First-principles data

Within r2SCAN, Mn on In's site at the P core of the perfect 60° dislocation in InP [F-43m] (Burgers vector 1/2⟨110⟩, line along ⟨110⟩, glide plane (111), core structure: glide set, with a 5/7 ring and a single period, one defect per 16.7 Å of line) is found to have a shortest interatomic distance from Mn in the bulk crystal (charge state -1) of 2.46 Å, a net charge on the manganese atom from Löwdin population analysis, for the bulk defect with total charge -1 of 1.09 e and a Hirshfeld moment on the Mn atom in the bulk crystal (q = -1) of 4.35 Bohr magnetons.